Formula  Symmetry  Theory  Remark  Mixing energy relative to Ba₄Au₂O and Sr₄Au₂O in the I4/mmm structure [meV per atom]
barium strontium gold oxide BaSr₃Au₂O  No. 71  GGA-PBEsol  doubtful: the cell and its end members may not have kept one structure  37.11